cubic AlTi3N4 (space group Pm-3m, cubic)
functional: DFT (r2SCAN)
polycrystalline longitudinal sound velocity: 10.47 km/s
transverse wave speed cT in a polycrystalline solid: 6.305 km/s
θD from the mean sound velocity: 987.0 K

cubic SnCuZr6 (space group Pm-3, cubic)
functional: PET-OMat-S (machine-learned potential)
polycrystalline longitudinal sound velocity: 4.803 km/s
transverse wave speed cT in a polycrystalline solid: 2.604 km/s
θD from the mean sound velocity: 312.1 K

Fr4Ag3AuS4 (space group C2/m)
functional: DFT (PBEsol)
polycrystalline longitudinal sound velocity: 1.614 km/s
transverse wave speed cT in a polycrystalline solid: 0.923 km/s
θD from the mean sound velocity: 94.02 K

MgCdZn4Se2Te4 (space group C222)
functional: DFT (PBEsol)
polycrystalline longitudinal sound velocity: 3.759 km/s
transverse wave speed cT in a polycrystalline solid: 1.905 km/s
θD from the mean sound velocity: 210.0 K

orthorhombic Al3P2As (space group Imm2, orthorhombic)
functional: DFT (PBEsol)
polycrystalline longitudinal sound velocity: 7.024 km/s
transverse wave speed cT in a polycrystalline solid: 3.920 km/s
θD from the mean sound velocity: 469.1 K

tetragonal Co4Mn (space group I4/m, tetragonal)
functional: DFT (PBEsol)
remark: doubtful
polycrystalline longitudinal sound velocity: 6.438 km/s
transverse wave speed cT in a polycrystalline solid: 3.862 km/s
θD from the mean sound velocity: 585.0 K

orthorhombic CoMnLa2Si6 (space group Amm2, orthorhombic)
functional: hybrid DFT (HSE06)
polycrystalline longitudinal sound velocity: 6.263 km/s
transverse wave speed cT in a polycrystalline solid: 3.649 km/s
θD from the mean sound velocity: 470.3 K

cubic RuTaLiSi (space group F-43m, cubic)
functional: PET-OMat-S (machine-learned potential)
polycrystalline longitudinal sound velocity: 5.783 km/s
transverse wave speed cT in a polycrystalline solid: 3.250 km/s
θD from the mean sound velocity: 449.1 K

cubic Ba3SiO5 (tribarium silicate) (space group P-43m, cubic)
functional: rigid-ion Morse (force field)
polycrystalline longitudinal sound velocity: 4.438 km/s
transverse wave speed cT in a polycrystalline solid: 2.428 km/s
θD from the mean sound velocity: 302.3 K

cubic BiMo3 (space group Pm-3n, cubic)
functional: DFT (r2SCAN)
polycrystalline longitudinal sound velocity: 5.145 km/s
transverse wave speed cT in a polycrystalline solid: 2.557 km/s
θD from the mean sound velocity: 330.1 K

cubic AlCa3O (space group Pm-3m, cubic)
functional: MACE-MPA-0 (machine-learned potential)
polycrystalline longitudinal sound velocity: 6.125 km/s
transverse wave speed cT in a polycrystalline solid: 3.554 km/s
θD from the mean sound velocity: 413.0 K

CrPd2Zn (space group Fmmm)
functional: DFT (r2SCAN)
polycrystalline longitudinal sound velocity: 4.862 km/s
transverse wave speed cT in a polycrystalline solid: 2.454 km/s
θD from the mean sound velocity: 336.3 K